DFT results

RhTiF6 (P-1); HSE06 hybrid DFT; calculated band-gap energy 2.6 eV
hexagonal CdCs6S4 (No. 186); HSE06 hybrid DFT; calculated band-gap energy 2.8 eV
Hf3NbN (Pm-3m); r2SCAN meta-GGA; calculated band-gap energy 0.0 eV
orthorhombic TlRa2Cu2CmO7 (No. 25); r2SCAN meta-GGA; calculated band-gap energy 0.1 eV
tetragonal IrNi3Ca2Si4 (No. 115); r2SCAN meta-GGA; calculated band-gap energy 0.0 eV
tetragonal AgLaOTe (No. 129); HSE06 hybrid DFT; calculated band-gap energy 2.4 eV
tetragonal Cs2SeI2Br4 (No. 139); HSE06 hybrid DFT; calculated band-gap energy 0.9 eV
monoclinic Ga2InAg (No. 11); r2SCAN meta-GGA; calculated band-gap energy 0.0 eV
monoclinic ErCrO5H (No. 14); HSE06 hybrid DFT (remark: 4f levels left out); calculated band-gap energy 3.9 eV
monoclinic C6H4BrNO3 (No. 14); HSE06 hybrid DFT; calculated band-gap energy 2.3 eV
CsSrPuBr6 (P-31c); HSE06 hybrid DFT; calculated band-gap energy 3.6 eV
hexagonal SnAuCe (No. 186); HSE06 hybrid DFT; calculated band-gap energy 0.0 eV